A (101) slab of Sr4Mg3 in I4/mmm (film thickness 8.1 Å) was studied in vdW-DF3-opt2 (remark: doubtful: it includes the strain energy of another functional's geometry), where its specific surface energy equals 0.6 J m⁻².
A (11-20) slab of TaCoNiSi3 in R3m (film thickness 3.9 Å) was studied in PBEsol, where its specific surface energy equals 2.1 J m⁻².
The (001) surface of SrCo4Ge6 in I-42m (8.5 Å film) was studied in r2SCAN, where its specific surface energy equals 1.2 J m⁻².
A (11-20) slab of RbScTe2 in R-3m (film thickness 6.4 Å) was studied in r2SCAN, where its specific surface energy equals 0.4 J m⁻².